| Compound | Space group | Theory | Enthalpy of formation [eV atom⁻¹] |
|---|---|---|---|
| TmAlSi | Cmcm | r2SCAN meta-GGA | -0.66 |
| CeRuIn2 | #63 | r2SCAN meta-GGA | -0.58 |
| CaLaIn6 | P4/mmm | r2SCAN meta-GGA | -0.49 |
| K5V3Cl12 | P-62m | r2SCAN+U+rVV10 | -1.93 |
| NbRuRhGa | #216 | r2SCAN meta-GGA | -0.54 |
| LaNiPuO6 | #163 | r2SCAN+U | -2.50 |
| RbPrSeS | #160 | r2SCAN+rVV10 | -2.06 |
| Ag2Au8Sb | P4/mmm | r2SCAN meta-GGA | 0.00 |
| K2NpPuN4 | #10 | r2SCAN meta-GGA | -1.04 |
| RhPt12Cu3 | #123 | r2SCAN meta-GGA | -0.11 |
| C5H10N3O4P | #2 | r2SCAN+rVV10 | -0.66 |
| Cu5Au4 | #2 | r2SCAN meta-GGA | -0.01 |
| Y2IrPt3Ge4 | #115 | r2SCAN meta-GGA | -0.92 |
| CePo2 | #129 | r2SCAN+rVV10 | -1.24 |
| Y2ZrIn | P4/mmm | r2SCAN meta-GGA | -0.24 |
| TmCoC2 | #38 | r2SCAN meta-GGA | -0.43 |
| BaCeBeSe4 | P21/m | r2SCAN+rVV10 | -1.75 |
| C5H5NO2 | #19 | r2SCAN+rVV10 | -0.39 |
| Na2MnInSe4 | #10 | r2SCAN meta-GGA | -0.99 |
| Sr6ZnIr2O12 | #12 | r2SCAN meta-GGA | -2.27 |
| Cs3AgMg2Cl8 | #164 | r2SCAN+rVV10 | -2.05 |
| TlC3H2Se | P-1 | r2SCAN meta-GGA | -0.01 |
| BaEuCu2S2F2 | #99 | r2SCAN meta-GGA | -2.26 |
| SrNi2In | R3m | r2SCAN meta-GGA | -0.15 |